bare W(100), one impact of a neutral 8 eV He atom, incident along the normal, on a line that passes 1.18 Å from W at the top and 1.79 Å from W at the top, slab at 0 K, depths below the host's highest atom, negative above it; r2SCAN molecular dynamics (remark: one trajectory, not a mean); r(projectile–nearest atom) at t = 25.3 fs: 1.70 angstrom; r(projectile–nearest atom) at t = 33.9 fs: 1.46 angstrom; r(projectile–nearest atom) at t = 38.1 fs: 1.73 angstrom; r(projectile–nearest atom) at t = 41.7 fs: 2.25 angstrom; r(projectile–nearest atom) at t = 48.7 fs: 3.44 angstrom